Simulation summary

r²SCAN+D3(BJ)-ATM gives tetragonal Nb5Ge3 ((100) plane strained biaxially by +0.5%) a density of states within about 0.4 eV of the Fermi level of 0.418 states/eV per atom. GGA-PBEsol predicts that U2Co3Si in P63/mmc (+3.6% biaxial strain in the (0001) plane) has a density of states within about 0.4 eV of the Fermi level of 1.647 states/eV per atom, a spin polarisation near the Fermi level of 11.16 %, a largest spin moment on one atom of 0.456 μB, an energy relative to the unstrained cell of 33.76 meV/atom and a mean in-plane stress, positive in tension of 10.28 GPa. HSE predicts that Pt5Hf3 in Pbam, No. 55 (remark: doubtful: the average over energy may be far from the value at the Fermi level itself, and can even change the other way) has a density of states within about 0.4 eV of the Fermi level of 0.358 states/eV per atom. HISS gives Ag7Rh in Fm-3m, No. 225 a density of states within about 0.4 eV of the Fermi level of 0.276 states/eV per atom. r²SCAN gives Sn6AuAg2Ni3Pd3 in R3, No. 146 ((10-10) plane strained biaxially by +2%) a density of states within about 0.4 eV of the Fermi level of 0.339 states/eV per atom, an energy relative to the unstrained cell of 7.375 meV/atom and a mean in-plane stress, positive in tension of 3.157 GPa. GGA-PBEsol gives UPdSb2 in P4/nmm (+3% biaxial strain in the (001) plane) a density of states within about 0.4 eV of the Fermi level of 1.843 states/eV per atom, a largest spin moment on one atom of 1.875 μB, an energy relative to the unstrained cell of 17.09 meV/atom and a mean in-plane stress, positive in tension of 3.883 GPa. HISS gives In2Pu in Cmmm, No. 65 (remark: not the ground state) a density of states within about 0.4 eV of the Fermi level of 0.330 states/eV per atom and a largest spin moment on one atom of 4.997 μB. r²SCAN+D3(BJ) predicts that P3Se3O2 in I4/mmm, No. 139 has a density of states within about 0.4 eV of the Fermi level of 0.137 states/eV per atom.